| crystal | case | method | remark | result |
|---|---|---|---|---|
| Si(110), with one H on each top Si atom | cell's unreacted Si-H bonds (9, held in place) around the step Si-H* + SiMe3(NMe2) → Si-SiMe3* + HNMe2, 1.3 nm² cell | PBEsol Born charges | not checked against measurements; rough, from few k-points | summed infrared intensity of their stretches (before the step, field normal to the surface) 71 km/mol |
| SiO2(101) (α-cristobalite, 4.9 single silanols/nm²) | cell's unreacted O-H bonds (3, held in place) around the step O-H* + SiPh(OMe)3 → O-SiPh(OMe)2* + MeOH, 1.6 nm² cell | PBEsol Born charges | not checked against measurements; the product may have lower forms; rough, from few k-points | summed infrared intensity of their stretches (after the step, field normal to the surface) 29 km/mol |